{"compound": "Ni4Rh4Zn", "space_group": "I4/mmm", "method": "r2SCAN meta-GGA", "avg. Bader charge (Ni) [e]": 0.12, "avg. Bader charge (Rh) [e]": -0.22, "avg. Bader charge (Zn) [e]": 0.43}
{"compound": "Sr2ZnAs2", "space_group": "P-6m2", "method": "r2SCAN+rVV10", "avg. Bader charge (Sr) [e]": 1.38, "avg. Bader charge (Zn) [e]": 0.30, "avg. Bader charge (As) [e]": -1.53}
{"compound": "K2InPuCl6", "space_group": "P21/c", "method": "r2SCAN+U", "avg. Bader charge (K) [e]": 0.88, "avg. Bader charge (In) [e]": 0.81, "avg. Bader charge (Pu) [e]": 2.05, "avg. Bader charge (Cl) [e]": -0.77}
{"compound": "LiTb5Sn3", "space_group": "P63/mcm", "method": "r2SCAN meta-GGA", "avg. Bader charge (Li) [e]": 0.84, "avg. Bader charge (Tb) [e]": 1.15, "avg. Bader charge (Sn) [e]": -2.19}